SnGe5Te3Se3, 2D form
functional: PBE
remark: doubtful
EA: 3.53 eV

CaCo2Si4O12 [C2, #5]
functional: optB88-vdW
calculated band gap Eg: 0.00 eV

ZrTi3O8 [I-42m]
functional: PBEsol
volume: 10.1 Å³/atom

MnFeAlAs [P2_1, #4], uniaxial strain ∥ [100]: +2%
functional: LAK
total magnetic moment per atom: 1.13 μB/atom

Al3P2As [Imm2], on the lattice of Ga3P2As
functional: PBE+D3(BJ)
hole conductivity effective mass (directional harmonic mean): 0.361 m_e

wurtzite MgSe [P63mc]
functional: PBEsol+SOC
calculated band gap Eg: 2.42 eV
experimental value: MgSe (zincblende, F-43m): band gap = 4.0 eV

Cu2NiSn [Amm2], +2% biaxial strain in the (001) plane
functional: r²SCAN
density of electronic states g(E) within roughly 0.2 eV on either side of the Fermi level: 0.407 states/eV per atom

PtFe4 [I4/mmm]
functional: PBEsol
crystal density: 11.46 g/cm^3
avg. NN distance rNN: 2.470 Å
a-axis lattice constant: 2.856 Å
lattice constant c: 14.87 Å
average of the 12 shortest interatomic distances from the Fe site: 2.600 Å